Simulation summary

crystal, symmetry, theory, formation enthalpy [eV atom⁻¹]
tetragonal Au₅In₂Sn, I4/mmm, PET-OMat-S (machine-learned potential), -0.09